Simulation summary

Q: What does HSE06 on r2SCAN geometries give for F-43m GaAs containing 8.1×10²⁰ cm⁻³ of C_As defects (3.7% of As sites) (regularly spaced neutral dopants, constrained to the pristine r2SCAN cell, no SO coupling) (remark: not checked against measurements)?
A: The band velocity renormalization v/v_undoped at the Fermi surface (corrected for Brillouin-zone folding) is 0.98, the spectral weight of the band crossing E_F after unfolding is 97 %, the projection of the band onto C atoms at the Fermi surface is 1.7 % and the projection of the pristine host band onto the atom the dopant replaces, at the Fermi surface is 2.7 %.

Q: What does r2SCAN give for near-interface V_Si in a SiO₂/Si₀.₇₅Ge₀.₂₅(110) stack (Si₀.₇₅Ge₀.₂₅ strained to Si) (d_int = 4.5 Å in Si₀.₇₅Ge₀.₂₅ (interface #2), 1NN shell: 1 Ge, 3 Si) (remark: one site in one model; a broken-symmetry spin state; the same calculation in HSE06 missed its lab check)?
A: The 0/-1 trap level above the Si₀.₇₅Ge₀.₂₅ valence band edge is 0.25 eV.

Task: estimate the PBEsol result for the band of the rock of CH3 bonded to N (the 2nd highest in wavenumber of 3 such; one mode per cell) at the reacting site after the step O-H* + SiMe2(NMe2)2 → O-SiMe2(NMe2)* + HNMe2 on hydroxylated m-HfO₂(1̄11) with 2.3 terminal and 2.3 bridging OH groups per nm² (slab model with a cell area of 1.3 nm²) (remark: not checked against measurements; the product may have lower forms).
Answer: I_IR per cell (E ⊥ surface) 0.2 km/mol

Q: What does optB88-vdW on rev-vdW-DF2 geometries give for an ordered monolayer of the thiol C6HF5S (R-SH → RS* + ½ H2, R = pentafluorophenyl) on clean Cu(111) (1-molecule cell, 2.6 molecules/nm²) (remark: not checked against measurements; noisy by about 0.05 eV)?
A: The work function of the surface without the monolayer is 5.08 eV.

Q: What does transition-state theory on rev-vdW-DF2//r2SCAN+rVV10 (no better than guessing on published processes) give for the initial uptake of Mo(CO)6 with no inhibitor on bare Mo(110) versus 4H-SiC(0001), with one OH on each top Si atom (precursor at 10 Pa) (remark: this method missed its lab check on sticking probabilities; first steps on ideal surfaces, not a film's selectivity; this approach missed its lab check on selectivity; uptake on Mo(110) may be too high)?
A: The orders of magnitude in uptake-rate ratio, Mo(110) over hydroxylated SiC, at 150 °C is 18.9, the orders of magnitude in uptake-rate ratio, Mo(110) over hydroxylated SiC, at 250 °C is 15.9 and the orders of magnitude in uptake-rate ratio, Mo(110) over hydroxylated SiC, at 350 °C is 13.9.

Task: estimate the RPBE//rev-vdW-DF2 result for the reaction N2H4* → 2 NH2* on Ru(0001) precovered with 1.9 acac per nm² (1.59 nm² cell, acac: acetylacetonate) (remark: not checked against measurements).
Answer: energy change of the surface reaction, each species adsorbed on its own -0.56 eV

Q: What does RPBE on rescaled rev-vdW-DF2 geometries give for Al in place of one Si atom 3.1 Å below the Ni-terminated δ-Ni2Si(100) surface (axes b < a < c) (remark: the same calculation in rev-vdW-DF2 missed its lab check on pure metals; the clean slab may be magnetic)?
A: The ΔE_sub (Al from Al(s), Si to Si(s)) is 0.19 eV.

Task: estimate the optB88-vdW//rev-vdW-DF2 result for I loss from SiI₃N(C(CH₃)(NCH(CH₃)₂))(CH(CH₃)₂)* to give SiI₂N(C(CH₃)(NCH(CH₃)₂))(CH(CH₃)₂)* + I* on CoSi(100) (Co/Si-terminated) (remark: not checked against measurements; an adsorbate has partly split; a lower, chelated state may have been missed).
Answer: energy change of the surface reaction, each species adsorbed on its own -1.01 eV